First-principles data

Sc2Ge2S5 (P-3m1), sheet, 1 layer by rev-vdW-DF2 => energy of cleavage 0.29 J/m^2
alpha-NaHg (001) surface, 10.7 Å film by r²SCAN => density of electronic states g(E) within roughly 0.2 eV on either side of the Fermi level 0.368 states/eV per atom
NbW3S4Se4 (Pm, no. 6), S_W (q = 0) defect (site 1 of 3), 24-atom cell by PBE+D3(BJ) => density of electronic states g(E) within roughly 0.4 eV on either side of the Fermi level 0.388 states/eV per atom
In2GaAs3 (100) surface (I-4m2, no. 119), 8.3 Å film by LDA => surface energy 0.66 J/m^2